DFT results

Compound; Symmetry; System; Theory; Remark; Result
α-quartz SiO₂; #154; hafnium-vacancy pair (Hf_Si–V_O), net spin 1 μB at charge +1 and 0 μB at charge 0; DD-r2SCAN; "one charge is never the lowest (negative U); such values missed their lab check"; "vertical emission energy if radiative (electron capture at charge +1) 4.61 eV; vertical photoionization energy (electron release from charge 0) 7.85 eV; vertical emission energy if radiative (hole capture at charge 0) 2.73 eV; vertical photoionization energy (hole release from charge +1) 5.97 eV"
monoclinic ZrO₂; -; vacancy on the oxygen sublattice, on the O site with 3 Zr neighbours at a mean 2.09 Å, net spin 0 μB at charge +2 and 1 μB at charge +1; HSE06; such energies were too low in their lab check; "vertical emission energy if radiative (electron capture at charge +2) 0.49 eV; vertical photoionization energy (electron release from charge +1) 2.74 eV"
beta-Ga2O3; C2/m; N on O's site, on the O site with 3 Ga neighbours at a mean 1.91 Å, net spin 1 μB at charge +2 and 0 μB at charge +1, in a metastable form at charge +1; r²SCAN; such energies were too low in their lab check; vertical emission energy if radiative (electron capture at charge +2) 0.28 eV
beta-Si₃N₄; #176; carbon in an interstitial position, net spin 1 μB at charge -3 and 0 μB at charge -4, in a metastable form at charge -3; HSE06; "one charge is never the lowest (negative U); the same atoms are lower as another defect; an unsure charge correction; such energies were too low in their lab check"; "vertical emission energy if radiative (electron capture at charge -3) 0.25 eV; vertical photoionization energy (electron release from charge -4) 3.02 eV; vertical emission energy if radiative (hole capture at charge -4) 2.75 eV; vertical photoionization energy (hole release from charge -3) 5.52 eV"